1. BeHgZn3S5 (R3m): r2SCAN meta-GGA static dielectric constant 10.7
2. CaSr$_{2}$S$_{3}$ (P-3m1): r2SCAN meta-GGA ΔE$_{f}$ -2.45 eV atom⁻¹
3. Al$_{2}$In$_{2}$Sb$_{3}$As (R3m): PBEsol+SOC lowest Γ-point phonon frequency excluding acoustic modes (imaginary reported as negative) 30.37 cm-1
4. Al$_{9}$Ni$_{2}$Ti (P-1): r2SCAN meta-GGA cell volume per atom 14.5 A^3/atom
5. Cs3RbMg4Bi4 (I4mm): MACE-MPA-0 (machine-learned potential) cell volume per atom 39.1 A^3/atom
6. PtZrHfN (P-6m2): MACE-MPA-0 (machine-learned potential) ΔE$_{f}$ -1.27 eV atom⁻¹
7. Al$_{2}$GaScN$_{4}$ (P-42m): HSE06 hybrid DFT theoretical band gap E$_{g}$ 4.29 eV
8. Zn$_{5}$Se$_{3}$STe (Cm): r2SCAN0 theoretical minimum direct band gap 2.959 eV
9. ZnCdMgSe$_{3}$ (P1): WC (remark: doubtful: it includes the strain energy of another functional's geometry) ΔE$_{f}$ -0.80 eV atom⁻¹
10. La2AsN (P4/mmm): HSE06 hybrid DFT (remark: without LO-TO splitting) top zone-centre optical mode 210 cm-1
11. CuLa$_{2}$LiO$_{2}$Te$_{2}$ (P-4m2): r2SCAN+D4 ΔE$_{f}$ -2.33 eV atom⁻¹
12. In$_{3}$Ir$_{2}$ (P-3m1): r2SCAN meta-GGA bulk resistivity at room temperature 17.6 micro-ohm cm
13. Cd$_{2}$BeTe$_{3}$ (P3m1), -2.4% biaxial strain parallel to (0001): r2SCAN meta-GGA theoretical minimum direct band gap 1.396 eV
14. PbSnSe2 (P4/mmm), -1.6% biaxial strain in the (001) plane: DFT (PBEsol) cell volume per atom 26.6 A^3/atom
15. PdTi$_{5}$ (Cmmm), +3% [100] uniaxial strain, lateral dimensions fixed: MACE-MPA-0 (machine-learned potential) lowest Γ-point phonon frequency excluding acoustic modes (imaginary reported as negative) 46.85 cm-1
16. InSbGeTe$_{4}$ (R3m): rVV10 cell volume per atom 31.8 A^3/atom